Simulation summary

Within HSE06, AgPSe3 in C2/m is found to have a calculated direct band gap of 1.78 eV and a bandgap calculated with spin–orbit coupling (SOC) of 1.55 eV.
Within HSE06, tetragonal NdMgAsO in P4/nmm (remark: 4f levels left out) is found to have a calculated direct band gap of 1.89 eV.